Simulation summary

Calculations on SrRu2GeAs (I4mm) with DFT-HSE06 (remark: without LO-TO splitting) yield a highest-frequency Γ mode without LO–TO splitting of 288 cm-1.

Calculations on orthorhombic Cd2ZnSSe2 (Imm2, #44) with AM05 yield a calculated bandgap of 0.91 eV.

With optB88-vdW, we obtain for K2CoF2Br2 (C2/m) (-1% biaxial strain in the (001) plane) a magnetic moment per atom of 0.43 μ_B/atom.

Calculations on tetragonal CaZnGeH (P4/nmm, #129) with rev-vdW-DF2 (remark: doubtful: it includes the strain energy of another functional's geometry) yield an E_form of -0.44 eV atom⁻¹.

Calculations on cubic Cs2SrCdCl6 (Fm-3m, #225) (under biaxial strain of +1.6% in the (110) plane, other dimensions fixed) with WC yield a calculated bandgap of 3.85 eV.

With DFT-PBEsol, we obtain for KTlS5 (Cm) a static dielectric constant of 11.2.

With DFT-r2SCAN, we obtain for TaPt (Pmma) (+1% uniaxial strain along [001]) a distance from Ta to its farthest first-shell neighbor of 2.952 Å and a mean ε_trans of -0.267 %.

Calculations on cubic IrRhAgGa (F-43m, #216) with DFT-HSE06 yield a density of electronic states g(E) within roughly 0.2 eV on either side of the Fermi level of 0.525 states/eV per atom, an average vF of 6.788 10⁵ m/s, a VRH shear modulus G of 55.14 GPa, a Young's modulus E in the Hill approximation of 152.0 GPa, a C11 of 251.8 GPa and a C12 of 185.5 GPa.

Calculations on monoclinic Sn3CSi6 (Cm, #8) with DFT-r2SCAN yield a crystal density of 4.099 g/cm³, a mean nearest-neighbor separation of 2.258 Å, a unit-cell parameter a of 13.07 Å, a b lattice parameter of 3.942 Å, a c-axis lattice parameter of 9.662 Å and a ∠(a, c) of the conventional cell of 119.1 degrees.

With DFT-PBEsol, we obtain for cubic YPdAu4 (F-43m, #216) a calculated bandgap of 0.00 eV.

With DFT-PBEsol, we obtain for orthorhombic Li2BaSnTe2Se2 (Fmm2, #42) a V/N of 29.0 Å^3/atom.

With DFT-PBEsol, we obtain for orthorhombic Sc2NiZnSi2 (Pmm2, #25) (remark: doubtful: it relaxed to a cell whose proportions differ from the given one's by over 8%; without LO-TO splitting) a highest-frequency Γ mode without LO–TO splitting of 388 cm-1.

With PET-OMat-S+D3(BJ) (machine-learned potential), we obtain for rhombohedral Sr2SSe (R-3m, #166) a V/N of 28.4 Å^3/atom.

With DFT-PBEsol, we obtain for rhombohedral Ga5AlP2As4 (R3, #146) an aggregate shear-wave velocity VS of 3.085 km s⁻¹ and a θD from elastic constants of 365.1 K.

Calculations on monoclinic Cu2CdPbS2Se2 (C2, #5) (+1.2% [010]/[100] shear strain) with DFT-HSE06 yield a strain energy Es of 0.345 meV per atom and a shear stress of 0.385 GPa.

With DFT-r2SCAN, we obtain for tetragonal Ag5BrI4 (I4/mmm, #139) (ε_biax = +2% in the (110) plane) a V/N of 28.5 Å^3/atom.

With DFT-PBEsol, we obtain for LaGa2Al4 (Cmmm) (remark: without LO-TO splitting) a highest-frequency Γ mode without LO–TO splitting of 298 cm-1.

Calculations on orthorhombic In5PAs2Sb2 (Imm2, #44) (+2.4% [100]/[001] shear strain) with DFT-r2SCAN (remark: doubtful: the gap is so narrow that the bands may be crossed or inverted) yield a calculated minimum direct energy gap of 0.069 eV.

With DFT-PBEsol, we obtain for rhombohedral BePb3S3Se (R3m, #160) a V/N of 22.5 Å^3/atom.

Calculations on tetragonal MoCu2Ni (P4/mmm, #123) with MACE-MPA-0 (machine-learned potential) (remark: doubtful: it relaxed to a cell whose proportions differ from the given one's by over 8%) yield a K0 of 156 GPa.

Calculations on tetragonal CuGa5Te8 (P-42m, #111) with DFT-r2SCAN yield a unit-cell parameter a of 5.942 Å, a c-axis lattice parameter of 12.06 Å, a crystal density of 5.590 g/cm³ and a mean nearest-neighbor separation of 2.613 Å.

With r²SCAN+rVV10, we obtain for rhombohedral VRuCoSi3 (R3m, #160) (ε_biax = +2% in the (0001) plane) a V/N of 14.2 Å^3/atom.

Calculations on tetragonal Ca5Se4Te (I4/m, #87) (ε_biax = -1% in the (001) plane) with PET-OMAD-S+D3(BJ) (machine-learned potential) yield a V/N of 24.8 Å^3/atom.

Calculations on trigonal BaLaCd2Sn2 (P-3m1, #164) (same cell size and shape as BaLaAu2Sn2) with DFT-r2SCAN yield a density of electronic states g(E) within roughly 0.2 eV on either side of the Fermi level of 0.452 states/eV per atom, an intraband plasma frequency ωp (isotropic average) of 2.728 eV, a basal-plane Drude plasma energy ħω_p of 3.224 eV, an unscreened plasma frequency along c of 1.240 eV, a mean ρ0 × λ over crystal directions of 29.60 10⁻¹⁶ Ω m² and a product of resistivity and electron mean free path in the ab plane of 21.91 10⁻¹⁶ Ω m².